ZrInTe (P4/nmm, No. 129), P_Te, 1 in every 8 substituted | PET-OMAD-S (machine-learned potential) | substitution energy: 0.4 eV
HfZr2S6 (R-3, No. 148), Ta_Hf, 1 in every 4 substituted | PET-MAD-S 1.6+D3(BJ) (machine-learned potential) | substitution energy: 1.8 eV
Ni2Ge (P6_3/mmc, No. 194), Co_Ni (14-fold site), 1 in every 24 substituted | GGA-PBEsol | substitution energy: 0.2 eV
Hf5Si4 (P41212), Zr substituting for Hf (6-fold site), 1 in 20 | r²SCAN+SOC (remark: doubtful: it includes the strain energy of another functional's geometry) | substitution energy: -0.1 eV
LiGeBiTe3 (P3m1), Sb substituting for Bi, 1 in 4 | MACE-MPA-0 (machine-learned potential) | substitution energy: 0.3 eV
Ti3InAl2 (P4/mmm, No. 123), Mo_Ti (next to 8 Al and 4 Ti), 1 in every 12 substituted | HSE | substitution energy: 0.4 eV
Mg3WO6 (R-3, No. 148), Mo_W (site 1 of 2), 1 in every 4 substituted | r²SCAN+D3(BJ)-ATM | substitution energy: 1.3 eV
CaC6 (P6_3/mmc, No. 194), Zr_Ca, 1 in every 8 substituted | r²SCAN+SOC (remark: doubtful) | substitution energy: 1.3 eV
rock-salt PbTe (Fm-3m, No. 225), vanadium atom occupying a lead lattice site, 1 in every 16 substituted | DFT-LDA (remark: doubtful: it includes the strain energy of another functional's geometry) | substitution energy: 2.0 eV
Sc2GeSb2Te7 (P-3m1, No. 164), Bi_Te (next to 3 Sc), 1 in every 21 substituted | DFT-LDA (remark: doubtful: it includes the strain energy of another functional's geometry) | substitution energy: 1.9 eV
ordered Sr0.25Ca0.75Pt2 (Cm, No. 8), Ba_Ca (next to 1 Ca, 12 Pt and 3 Sr), 1 in every 9 substituted | r²SCAN+SOC (remark: doubtful: it includes the strain energy of another functional's geometry) | substitution energy: 0.6 eV
GaAl4NAs4 (Cm), Si substituting for As (site 1 of 4), 1 in 20 | PET-MAD-S 1.6 (machine-learned potential) | substitution energy: 1.9 eV